First-principles data

When rhombohedral MgHf3B4C2 in R-3m, No. 166 is calculated with phonons alone in PBEsol, at 300 K, the electron MFP at room temperature is 14.3 nm.
When Ti2AlC MAX phase is calculated with phonons alone in PBEsol, at 300 K, the electron MFP at room temperature is 15.8 nm.
When tetragonal Pd5CuZn3 in I4mm, No. 107 is calculated with phonons alone in PBEsol, at 300 K, the electron MFP at room temperature is 35.5 nm.
When RuRh3Be16Al4 in P-43m is calculated with phonons alone in PBEsol, at 300 K, the electron MFP at room temperature is 18.4 nm.
When tetragonal CaNiCuP2 in I-4m2, No. 119 is calculated with phonons alone in PBEsol, at 300 K, the electron MFP at room temperature is 15.0 nm.
We ran phonons alone in PBEsol, at 300 K on orthorhombic Pd5Cu2In2 in Cmcm, No. 63 and found that its electron MFP at room temperature is 30.4 nm.
When hexagonal ScTi2B6 in P6/mmm, No. 191 is calculated with phonons alone in PBEsol, at 300 K, the electron MFP at room temperature is 24.3 nm.
We ran phonons alone in PBEsol, at 300 K on hexagonal Mg2HfB6 in P6/mmm, No. 191 and found that its electron MFP at room temperature is 15.2 nm.
When orthorhombic Sc3SiSe2 in Immm, No. 71 is calculated with phonons alone in PBEsol, at 300 K, the electron MFP at room temperature is 10.3 nm.
We ran phonons alone in PBEsol, at 300 K on orthorhombic Sc2ZrN3 in Immm, No. 71 and found that its electron MFP at room temperature is 13.6 nm.
We ran phonons alone in PBEsol, at 300 K on trigonal HfZrO in P31m, No. 157 and found that its electron MFP at room temperature is 6.6 nm.
When AlB2-type NbB2 in P6/mmm is calculated with phonons alone in PBEsol, at 300 K, the electron MFP at room temperature is 7.7 nm.
We ran phonons alone in PBEsol, at 300 K on tetragonal AcNiGe2Si in I4mm, No. 107 and found that its electron MFP at room temperature is 16.8 nm.
When orthorhombic Cu6AlSi in Pmm2, No. 25 is calculated with phonons alone in PBEsol, at 300 K, the electron MFP at room temperature is 15.7 nm.
When Sc4N3 in C2/m is calculated with phonons alone in PBEsol, at 300 K, the electron MFP at room temperature is 11.4 nm.
When orthorhombic MgCoB4 in Pbam, No. 55 is calculated with phonons alone in PBEsol, at 300 K, the electron MFP at room temperature is 13.3 nm.